Within r2SCAN+rVV10, a C atom (bonded to H and 2 C; C-C 1.38 to 1.45 Å) of intact adsorbed Pt(MeCp)Me3 on non-crystalline InGaZnO4 carrying 6.9 OH per nm² of surface (coverage = 0.86/nm2) (remark: one small patch, and a learned potential made the glass; the surface is metastable, as it has a lower form; partly dissociated, with a bond stretched by over 18%; a bond of the surface opens) is found to have a length of the C–H bond of 1.09 Å and a perpendicular height above the outermost heavy atom of the adsorbate-free substrate of 1.1 Å.
Within DLPNO-CCSD(T)/CBS//B3LYP-D4 plus ωB97M-V/SMD solvation, the transformation of TiF3(OSi(OH)3) into TiF3(OOH) and Si(OH)4 by reaction with H2O2 under aqueous conditions (1 mol dm⁻³ in pure water, undissociated forms, no explicit solvent) (remark: checked against only a few measurements) is found to have a reaction free energy at 25 °C of -3.2 kJ mol⁻¹.
Within rev-vdW-DF2, the transition state for diffusion of C into the Al-terminated θ-CuAl2(001) surface (1.4 C/nm², most stable surface site ↔ most stable subsurface site within the top 2.15 Å) (remark: the highest saddle may be that of a move along the surface) is found to have a largest atomic displacement in the host lattice of 0.53 Å and a host-lattice strain energy of 0.36 eV.
zirconium trialuminide (ZrAl3) (I4/mmm, #139) (D0₂₃ structure, (010)[100] shear, all other stresses relaxed) was studied in r2SCAN meta-GGA (remark: this method missed its lab check), where its ideal shear strength τ_max (first peak of true stress vs. strain) equals 18.1 GPa and its τ_ideal/G equals 0.162.